Computed values

Task: estimate the optB86b-vdW on r2SCAN geometries result for W impurity in NiSi (nickel monosilicide) (Pnma) (chemical potentials bounded by the elemental phases or spontaneous vacancy formation, competing compounds not considered) (remark: the same calculation in r2SCAN missed its lab check).
Answer: equilibrium activation energy for diffusion by the Ni vacancy mechanism, relative to its most stable site (Ni-rich limit) 3.91 eV and activation energy for Ni-vacancy-mediated diffusion at equilibrium under Si-rich conditions, referenced to the most stable site 2.93 eV